Simulation summary

Crystal, Case, Method, Remark, Quadrupole coupling C_Q of ⁷¹Ga [MHz]
amorphous indium gallium zinc oxide with an atomic ratio of In:Ga:Zn = 2:3:1, "Ga atom (bonded to 4 O at 1.81 to 1.87 Å) (the higher in coupling of 2 such), non-defective cell, melt-quench realization 4", HSE06 on r²SCAN geometries, such values missed their lab check; a learned potential made the glass, 20.3